Simulation summary

| Crystal | System | Functional | Remark | Result |
|---|---|---|---|---|
| an isolated pair of neutral F and V atoms | lowest electronic state found, classical scattering by the repulsive part of the potential, by centre-of-mass energy | scalar-relativistic MP2 | not checked against measurements; less sure, as one determinant describes the pair poorly | elastic momentum-transfer cross section Qm at 3000 eV 0.260 Å² |
| isolated neutral Hf–Pt diatomic system | energy: CM frame, scattering: classical, potential: repulsive part, state: lowest found | scalar-relativistic PBE0 | not checked against measurements | elastic momentum-transfer cross section Qm at 100 eV 5.16 Å²; elastic momentum-transfer cross section Qm at 300 eV 3.53 Å²; elastic momentum-transfer cross section Qm at 1000 eV 2.15 Å²; elastic momentum-transfer cross section Qm at 3000 eV 1.28 Å² |
| isolated neutral As–Cs diatomic system | energy: CM frame, scattering: classical, potential: repulsive part, state: lowest found | scalar-relativistic Hartree-Fock | not checked against measurements | elastic momentum-transfer cross section Qm at 100 eV 5.38 Å²; elastic momentum-transfer cross section Qm at 300 eV 3.26 Å²; elastic momentum-transfer cross section Qm at 1000 eV 1.77 Å²; elastic momentum-transfer cross section Qm at 3000 eV 0.921 Å² |
| isolated neutral Kr–In diatomic system | energy: CM frame, scattering: classical, potential: repulsive part, state: lowest found | scalar-relativistic ωB97M-V | not checked against measurements | elastic momentum-transfer cross section Qm at 100 eV 5.11 Å²; elastic momentum-transfer cross section Qm at 300 eV 3.16 Å²; elastic momentum-transfer cross section Qm at 1000 eV 1.77 Å²; elastic momentum-transfer cross section Qm at 3000 eV 0.920 Å² |
| an isolated pair of neutral N and Sr atoms | lowest electronic state found, classical scattering by the repulsive part of the potential, by centre-of-mass energy | scalar-relativistic LDA | not checked against measurements | elastic momentum-transfer cross section Qm at 100 eV 2.54 Å²; elastic momentum-transfer cross section Qm at 300 eV 1.52 Å²; elastic momentum-transfer cross section Qm at 1000 eV 0.711 Å²; elastic momentum-transfer cross section Qm at 3000 eV 0.312 Å² |
| isolated neutral Cl–Cd diatomic system | energy: CM frame, scattering: classical, potential: repulsive part, state: lowest found | scalar-relativistic r2SCAN | not checked against measurements; the basis may hold a barely bound electron too tightly | elastic momentum-transfer cross section Qm at 3000 eV 0.636 Å² |
| isolated neutral Si–Se diatomic system | energy: CM frame, scattering: classical, potential: repulsive part, state: lowest found | scalar-relativistic LDA | not checked against measurements | elastic momentum-transfer cross section Qm at 100 eV 3.39 Å²; elastic momentum-transfer cross section Qm at 300 eV 1.95 Å²; elastic momentum-transfer cross section Qm at 1000 eV 0.985 Å²; elastic momentum-transfer cross section Qm at 3000 eV 0.456 Å² |
| isolated neutral Mg–Tc diatomic system | energy: CM frame, scattering: classical, potential: repulsive part, state: lowest found | scalar-relativistic CCSD(T) | not checked against measurements; less sure, as one determinant describes the pair poorly | elastic momentum-transfer cross section Qm at 100 eV 3.61 Å²; elastic momentum-transfer cross section Qm at 300 eV 2.09 Å²; elastic momentum-transfer cross section Qm at 1000 eV 1.01 Å²; elastic momentum-transfer cross section Qm at 3000 eV 0.481 Å² |